Relaxed structures from a DFT study of Tl on Si's site at the perfect screw dislocation in Si (Fd-3m)

They can include metastable forms and reference structures, such as a clean host or a free molecule. Learned potentials proposed many of the starting structures, and made any amorphous part.

The defect in the dipole's cell (Si575Tl, charge -1), relaxed in r2SCAN:
576
Lattice="20.3435 -18.8596 1.9249 19.8426 18.8596 -1.9245 0 0 15.3992" pbc="T T T"
Si 28.891 9.819 -0.961
Si 13.284 8.966 -0.686
Si 26.656 9.079 -0.74
Si 24.427 5.958 -0.551
Si 13.279 6.61 -0.622
Si 24.412 13.01 -0.576
Si 17.763 5.878 -0.459
Si 19.973 9.042 -0.493
Si 15.503 9.774 -0.55
Si 22.194 9.85 -0.536
Si 15.502 12.132 -0.518
Si 22.188 12.207 -0.485
Si 19.981 6.686 -0.45
Si 17.721 12.936 -0.444
Si 17.79 3.524 -0.319
Si 17.7 15.291 -0.314
Si 19.911 16.109 -0.292
Si 15.733 0.365 -0.026
Si 39.063 0.388 0.005
Si 19.851 18.46 -0.047
Si 13.569 -0.452 0.051
Si 5.596 0.443 0.08
Si 28.807 0.552 0.204
Si 24.654 -3.492 0.414
Si 13.505 -2.811 0.361
Si 5.486 2.787 0.358
Si 34.522 3.473 0.381
Si 32.302 2.656 0.501
Si 11.32 -3.7 0.643
Si 26.869 -2.674 0.584
Si 7.717 3.509 0.609
Si 11.307 -6.019 0.717
Si 7.71 5.884 0.707
Si 29.149 -6.689 0.844
Si 30.019 6.675 0.84
Si 30.023 9.032 0.914
Si 9.055 -6.683 1.04
Si 9.926 9.013 0.977
Si 9.926 6.65 1.054
Si 31.359 -5.904 1.185
Si 27.754 3.686 1.214
Si 27.767 6.004 1.156
Si 12.161 9.762 1.195
Si 25.546 9.849 1.236
Si 31.348 -3.53 1.281
Si 14.409 5.845 1.349
Si 25.545 12.214 1.299
Si 6.763 -2.663 1.377
Si 12.204 2.677 1.352
Si 16.632 6.647 1.441
Si 23.323 6.712 1.403
Si 16.625 9.004 1.391
Si 23.317 9.069 1.372
Si 18.846 9.809 1.432
Si 14.378 12.914 1.395
Si 4.545 -3.486 1.499
Si 33.58 -2.804 1.528
Si 25.544 2.846 1.481
Si 14.425 3.487 1.494
Si 21.104 5.906 1.481
Si 18.838 12.164 1.475
Si 21.055 12.972 1.464
Si 10.284 -0.549 1.604
Si 18.916 2.738 1.639
Si 21.128 3.549 1.614
Si 21.028 15.325 1.603
Si 25.45 0.526 1.727
Si 33.478 -0.458 1.797
Si 23.335 -0.369 1.899
Si 2.197 0.418 1.905
Si 12.403 0.353 1.885
Si 18.988 0.387 1.907
Si 35.7 0.359 1.902
Si 16.782 -0.429 1.958
Si 6.676 -0.339 2.027
Si 19.156 -16.12 2.176
Si 21.367 -15.305 2.2
Si 21.299 -3.528 2.22
Si 16.834 -2.782 2.19
Si 21.347 -12.95 2.332
Si 19.093 -6.694 2.34
Si 14.622 -3.587 2.291
Si 23.516 -2.711 2.282
Si 35.651 2.703 2.258
Si 4.36 3.576 2.285
Si 16.882 -12.217 2.369
Si 23.566 -12.147 2.409
Si 16.877 -9.858 2.422
Si 23.566 -9.789 2.444
Si 19.099 -9.053 2.382
Si 14.633 -5.941 2.42
Si 21.311 -5.887 2.355
Si 14.66 -13.021 2.458
Si 25.795 -6.625 2.527
Si 10.154 -2.773 2.511
Si 31.168 3.521 2.543
Si 12.415 -9.087 2.619
Si 25.786 -8.98 2.583
Si 12.418 -6.739 2.628
Si 28.035 -3.513 2.63
Si 28.997 0.608 2.639
Si 28.041 -5.875 2.703
Si 8.813 2.868 2.656
Si 31.171 5.875 2.692
Si 8.709 0.562 2.932
Si 28.892 9.827 2.896
Si 7.934 -5.867 3.033
Si 28.937 2.877 3.038
Si 11.059 5.848 3.047
Si 32.506 -6.747 3.112
Si 26.663 6.709 3.146
Si 26.663 9.068 3.138
Si 7.946 -3.498 3.153
Si 30.248 -2.78 3.227
Si 11.061 3.482 3.185
Si 13.284 6.635 3.233
Si 13.277 8.997 3.169
Si 24.438 5.929 3.326
Si 15.504 9.782 3.3
Si 22.19 9.843 3.311
Si 15.497 12.139 3.331
Si 24.409 13 3.262
Si 34.711 -3.589 3.447
Si 24.458 3.573 3.449
Si 17.757 5.87 3.388
Si 19.977 6.678 3.396
Si 19.97 9.035 3.355
Si 22.186 12.2 3.361
Si 17.716 12.943 3.407
Si 3.395 -2.717 3.481
Si 15.564 2.699 3.476
Si 17.78 3.514 3.526
Si 17.693 15.299 3.539
Si 36.923 -2.784 3.55
Si 22.247 2.769 3.56
Si 19.904 16.11 3.562
Tl 26.849 -0.323 3.749
Si 3.242 -0.377 3.819
Si 36.874 -0.43 3.779
Si 15.604 0.356 3.831
Si 22.305 0.419 3.831
Si 39.08 0.386 3.832
Si 19.832 18.46 3.827
Si 13.38 -0.459 3.932
Si 20.112 -0.396 3.86
Si 32.537 0.349 3.856
Si 5.407 0.438 3.898
Si 22.494 -16.092 4.099
Si 18.026 -15.347 4.134
Si 17.959 -3.564 4.129
Si 20.17 -2.749 4.111
Si 30.42 -0.546 4.082
Si 13.491 -2.803 4.209
Si 5.472 2.796 4.21
Si 34.515 3.487 4.246
Si 18.003 -12.991 4.274
Si 24.687 -12.93 4.337
Si 20.222 -12.185 4.266
Si 20.215 -9.83 4.309
Si 15.761 -6.719 4.332
Si 22.428 -6.677 4.304
Si 17.978 -5.918 4.259
Si 24.651 -3.521 4.278
Si 13.552 -12.223 4.429
Si 15.764 -9.074 4.363
Si 22.434 -9.03 4.354
Si 24.643 -5.873 4.408
Si 32.295 2.677 4.373
Si 26.91 -12.149 4.51
Si 13.548 -9.875 4.498
Si 26.912 -9.794 4.525
Si 11.259 -3.526 4.458
Si 26.888 -2.832 4.486
Si 7.657 3.686 4.496
Si 11.266 -5.901 4.553
Si 7.67 6.004 4.573
Si 29.148 -6.688 4.706
Si 30.016 6.651 4.682
Si 29.143 -9.045 4.773
Si 9.931 9.022 4.83
Si 30.017 9.014 4.761
Si 9.05 -6.669 4.899
Si 9.923 6.665 4.899
Si 31.401 -6.02 5.025
Si 27.802 5.861 5.019
Si 31.416 -3.7 5.093
Si 27.806 3.477 5.097
Si 12.16 9.776 5.072
Si 25.531 9.871 5.082
Si 6.772 -2.696 5.197
Si 12.214 2.648 5.229
Si 14.409 5.832 5.196
Si 16.626 9.002 5.239
Si 23.311 9.07 5.221
Si 25.531 12.225 5.151
Si 4.551 -3.503 5.336
Si 14.433 3.47 5.348
Si 21.096 5.908 5.331
Si 16.631 6.642 5.29
Si 23.314 6.715 5.253
Si 18.848 9.808 5.28
Si 18.842 12.165 5.321
Si 14.383 12.914 5.255
Si 21.062 12.975 5.311
Si 33.6 -2.812 5.38
Si 25.559 2.793 5.4
Si 21.038 15.332 5.449
Si 8.69 0.532 5.452
Si 18.907 2.738 5.485
Si 21.118 3.553 5.461
Si 33.682 -0.454 5.694
Si 6.571 -0.372 5.732
Si 18.969 0.386 5.731
Si 16.779 -0.433 5.758
Si 23.425 -0.37 5.798
Si 2.196 0.416 5.804
Si 35.842 0.362 5.772
Si 25.601 0.474 5.813
Si 12.3 0.323 5.878
Si 19.162 -16.124 6.021
Si 21.374 -15.315 6.046
Si 16.827 -2.784 6.029
Si 14.616 -3.594 6.135
Si 21.292 -3.529 6.072
Si 23.508 -2.718 6.13
Si 35.675 2.703 6.101
Si 4.357 3.573 6.141
Si 21.351 -12.959 6.18
Si 16.882 -12.211 6.224
Si 19.098 -9.05 6.235
Si 19.093 -6.693 6.196
Si 21.312 -5.887 6.206
Si 14.662 -13.014 6.32
Si 23.57 -12.158 6.26
Si 16.878 -9.854 6.275
Si 23.563 -9.803 6.294
Si 14.631 -5.948 6.261
Si 12.406 -9.089 6.441
Si 25.79 -9.024 6.43
Si 12.408 -6.732 6.431
Si 25.784 -6.665 6.371
Si 8.821 2.754 6.362
Si 31.118 3.476 6.42
Si 28.023 -3.582 6.472
Si 10.164 -2.883 6.504
Si 31.132 5.846 6.546
Si 28.023 -5.924 6.592
Si 30.343 -0.58 6.622
Si 28.889 9.816 6.739
Si 10.265 -0.578 6.78
Si 7.917 -5.863 6.891
Si 30.258 -2.889 6.934
Si 11.042 5.844 6.89
Si 26.652 6.719 6.945
Si 32.505 -6.729 7.009
Si 7.916 -3.498 7.031
Si 11.029 3.477 7.006
Si 13.284 8.965 7.014
Si 26.656 9.069 6.959
Si 28.907 2.745 7.053
Si 13.279 6.61 7.077
Si 15.504 9.774 7.149
Si 24.412 13.01 7.122
Si 17.762 5.878 7.24
Si 24.427 5.95 7.177
Si 19.981 6.685 7.249
Si 19.972 9.042 7.207
Si 22.193 9.85 7.162
Si 15.504 12.132 7.182
Si 22.187 12.207 7.214
Si 34.712 -3.591 7.303
Si 3.414 -2.719 7.323
Si 15.58 2.706 7.335
Si 24.439 3.603 7.301
Si 17.722 12.935 7.256
Si 36.922 -2.782 7.412
Si 22.234 2.768 7.404
Si 17.79 3.523 7.38
Si 17.702 15.291 7.386
Si 19.912 16.109 7.407
Si 32.381 0.314 7.547
Si 13.569 -0.453 7.749
Si 3.372 -0.375 7.678
Si 20.055 -0.401 7.702
Si 36.885 -0.432 7.682
Si 15.734 0.364 7.672
Si 22.251 0.412 7.657
Si 39.07 0.389 7.708
Si 19.855 18.46 7.654
Si 26.645 -0.376 7.762
Si 5.596 0.441 7.78
Si 22.488 -16.091 7.96
Si 18.04 -15.337 7.98
Si 17.941 -3.565 7.978
Si 20.152 -2.753 7.958
Si 28.774 0.525 7.971
Si 18.014 -12.983 8.122
Si 20.231 -12.178 8.113
Si 17.963 -5.921 8.109
Si 24.643 -3.508 8.112
Si 13.504 -2.812 8.06
Si 5.486 2.785 8.058
Si 34.521 3.468 8.081
Si 24.689 -12.932 8.197
Si 20.223 -9.823 8.158
Si 15.75 -9.082 8.214
Si 22.443 -9.019 8.202
Si 15.745 -6.725 8.184
Si 22.437 -6.663 8.155
Si 32.301 2.643 8.197
Si 13.521 -12.232 8.282
Si 13.522 -9.867 8.346
Si 24.66 -5.867 8.253
Si 11.319 -3.702 8.343
Si 26.867 -2.707 8.265
Si 7.718 3.507 8.309
Si 26.904 -12.134 8.41
Si 26.908 -9.785 8.406
Si 11.306 -6.02 8.416
Si 7.711 5.88 8.408
Si 30.012 6.667 8.537
Si 29.15 -9.059 8.639
Si 29.155 -6.705 8.571
Si 30.02 9.027 8.615
Si 9.054 -6.686 8.741
Si 9.93 9.002 8.687
Si 9.928 6.642 8.76
Si 31.363 -5.908 8.889
Si 27.746 3.678 8.923
Si 27.76 5.999 8.858
Si 12.163 9.758 8.896
Si 25.545 9.852 8.932
Si 31.357 -3.532 8.975
Si 14.409 5.845 9.048
Si 25.544 12.215 8.996
Si 6.763 -2.664 9.076
Si 12.203 2.676 9.05
Si 16.631 6.647 9.139
Si 23.316 6.727 9.109
Si 16.625 9.003 9.09
Si 23.312 9.08 9.075
Si 18.846 9.809 9.131
Si 14.381 12.913 9.095
Si 4.544 -3.486 9.198
Si 33.586 -2.804 9.229
Si 25.559 2.795 9.221
Si 14.423 3.487 9.193
Si 21.101 5.908 9.183
Si 18.838 12.164 9.175
Si 21.055 12.974 9.161
Si 10.283 -0.55 9.3
Si 18.911 2.739 9.341
Si 21.123 3.551 9.315
Si 21.028 15.327 9.302
Si 33.474 -0.457 9.494
Si 23.329 -0.381 9.628
Si 2.201 0.419 9.606
Si 12.401 0.352 9.581
Si 18.97 0.388 9.617
Si 25.496 0.435 9.582
Si 35.7 0.359 9.601
Si 16.769 -0.43 9.662
Si 6.676 -0.34 9.727
Si 19.159 -16.119 9.876
Si 21.369 -15.304 9.9
Si 21.278 -3.538 9.917
Si 16.83 -2.784 9.89
Si 21.348 -12.949 10.032
Si 19.088 -6.699 10.041
Si 14.618 -3.589 9.991
Si 23.489 -2.723 9.97
Si 35.656 2.704 9.956
Si 4.361 3.577 9.985
Si 16.879 -12.22 10.07
Si 23.566 -12.146 10.11
Si 16.874 -9.862 10.122
Si 23.566 -9.789 10.144
Si 19.096 -9.056 10.082
Si 14.63 -5.944 10.12
Si 21.306 -5.893 10.055
Si 14.655 -13.027 10.157
Si 25.791 -6.629 10.225
Si 10.154 -2.773 10.21
Si 31.152 3.48 10.241
Si 12.412 -9.091 10.319
Si 25.786 -8.984 10.285
Si 12.415 -6.743 10.328
Si 28.037 -3.499 10.306
Si 28.03 -5.868 10.418
Si 8.813 2.866 10.357
Si 31.15 5.846 10.387
Si 28.804 0.555 10.495
Si 8.71 0.56 10.632
Si 28.892 9.829 10.594
Si 7.934 -5.865 10.732
Si 11.062 5.84 10.748
Si 32.51 -6.75 10.813
Si 28.904 2.863 10.762
Si 26.658 6.721 10.842
Si 26.66 9.077 10.836
Si 7.946 -3.497 10.852
Si 30.253 -2.781 10.92
Si 11.062 3.476 10.886
Si 13.284 6.633 10.933
Si 13.279 8.995 10.87
Si 24.434 5.938 11.022
Si 15.505 9.781 11
Si 22.185 9.856 11.01
Si 15.498 12.137 11.032
Si 24.409 13.002 10.961
Si 34.712 -3.59 11.149
Si 24.453 3.582 11.146
Si 17.753 5.873 11.088
Si 19.973 6.681 11.096
Si 19.968 9.038 11.054
Si 22.183 12.209 11.062
Si 17.716 12.943 11.107
Si 3.395 -2.716 11.18
Si 15.56 2.699 11.175
Si 17.775 3.516 11.226
Si 17.693 15.299 11.24
Si 36.924 -2.784 11.251
Si 22.243 2.769 11.261
Si 19.904 16.111 11.262
Si 26.774 -0.336 11.428
Si 3.244 -0.376 11.52
Si 36.874 -0.43 11.478
Si 15.591 0.356 11.532
Si 22.288 0.418 11.541
Si 32.507 0.356 11.541
Si 39.081 0.387 11.53
Si 19.832 18.461 11.526
Si 13.37 -0.46 11.631
Si 20.097 -0.399 11.564
Si 5.408 0.438 11.599
Si 22.495 -16.091 11.799
Si 18.03 -15.344 11.834
Si 17.952 -3.567 11.83
Si 20.162 -2.751 11.813
Si 30.391 -0.556 11.81
Si 13.489 -2.804 11.909
Si 5.473 2.796 11.91
Si 34.52 3.488 11.942
Si 18.007 -12.987 11.973
Si 24.688 -12.929 12.037
Si 20.227 -12.178 11.966
Si 20.221 -9.82 12.009
Si 15.755 -6.726 12.032
Si 22.44 -6.654 12.005
Si 17.973 -5.922 11.96
Si 24.639 -3.483 11.958
Si 13.537 -12.243 12.129
Si 15.756 -9.083 12.063
Si 22.444 -9.014 12.054
Si 24.664 -5.847 12.106
Si 26.86 -2.663 12.087
Si 32.299 2.681 12.075
Si 26.911 -12.15 12.21
Si 13.538 -9.889 12.197
Si 26.912 -9.795 12.226
Si 11.258 -3.526 12.157
Si 7.658 3.685 12.196
Si 11.265 -5.901 12.253
Si 7.67 6.003 12.272
Si 29.146 -6.685 12.408
Si 30.019 6.655 12.379
Si 29.142 -9.045 12.475
Si 9.933 9.016 12.525
Si 30.019 9.018 12.458
Si 9.05 -6.667 12.598
Si 9.925 6.66 12.597
Si 31.401 -6.023 12.723
Si 27.8 5.895 12.718
Si 31.409 -3.703 12.795
Si 27.806 3.524 12.799
Si 12.16 9.775 12.771
Si 25.53 9.876 12.781
Si 6.773 -2.694 12.897
Si 12.214 2.646 12.93
Si 14.409 5.832 12.897
Si 23.306 6.731 12.941
Si 16.626 9.002 12.94
Si 23.307 9.083 12.915
Si 25.531 12.229 12.85
Si 4.552 -3.501 13.035
Si 14.432 3.47 13.049
Si 21.093 5.911 13.029
Si 16.63 6.643 12.992
Si 18.848 9.809 12.98
Si 18.842 12.166 13.021
Si 14.382 12.914 12.953
Si 21.061 12.978 13.012
Si 33.595 -2.811 13.078
Si 25.577 2.795 13.071
Si 21.038 15.334 13.15
Si 8.691 0.532 13.153
Si 18.902 2.74 13.182
Si 21.114 3.554 13.161
Si 33.664 -0.45 13.383
Si 6.572 -0.371 13.432
Si 18.951 0.387 13.427
Si 25.704 0.448 13.36
Si 16.766 -0.434 13.455
Si 23.47 -0.364 13.468
Si 2.196 0.416 13.503
Si 35.83 0.362 13.462
Si 12.298 0.322 13.58
Si 19.165 -16.122 13.721
Si 21.376 -15.312 13.745
Si 16.825 -2.783 13.73
Si 14.615 -3.594 13.836
Si 21.294 -3.523 13.772
Si 23.511 -2.707 13.83
Si 35.675 2.704 13.8
Si 4.357 3.575 13.84
Si 21.354 -12.956 13.88
Si 16.883 -12.21 13.922
Si 19.1 -9.047 13.934
Si 19.096 -6.69 13.895
Si 21.316 -5.88 13.907
Si 14.661 -13.014 14.018
Si 23.573 -12.152 13.959
Si 16.879 -9.852 13.974
Si 23.567 -9.795 13.993
Si 14.631 -5.948 13.96
Si 12.407 -9.088 14.14
Si 25.794 -9.013 14.128
Si 12.408 -6.731 14.129
Si 25.788 -6.65 14.07
Si 28 -3.493 14.142
Si 8.822 2.754 14.063
Si 31.13 3.49 14.116
Si 10.164 -2.882 14.204
Si 31.139 5.857 14.245
Si 28.013 -5.865 14.262
Si 30.371 -0.581 14.308
Si 10.265 -0.577 14.483
Si 7.918 -5.86 14.591
Si 30.254 -2.882 14.634
Si 11.043 5.844 14.589
Si 26.653 6.732 14.647
Si 32.504 -6.73 14.709
Si 7.916 -3.496 14.731
Si 28.918 2.775 14.73
Si 11.03 3.477 14.707
Si 34.707 -3.592 15.003
Si 3.414 -2.718 15.023
Si 15.581 2.707 15.035
Si 24.435 3.617 14.968
Si 36.918 -2.783 15.11
Si 22.236 2.769 15.098
Si 32.39 0.326 15.252
Si 22.265 0.41 15.332
Si 3.371 -0.375 15.377
Si 20.063 -0.399 15.376
Si 26.67 -0.35 15.393
Si 36.875 -0.433 15.376
Si 22.488 -16.09 15.66
Si 18.041 -15.336 15.679
Si 17.948 -3.561 15.677
Si 20.16 -2.748 15.66
Si 18.015 -12.982 15.82
Si 20.232 -12.176 15.812
Si 17.967 -5.917 15.808
Si 24.689 -12.93 15.896
Si 20.226 -9.82 15.857
Si 15.753 -9.078 15.913
Si 22.446 -9.014 15.902
Si 15.748 -6.721 15.883
Si 22.443 -6.656 15.855
Si 13.527 -12.225 15.981
Si 13.525 -9.862 16.045
Si 24.666 -5.854 15.955
Si 26.905 -12.129 16.107
Si 26.909 -9.78 16.102
Si 29.149 -9.047 16.319
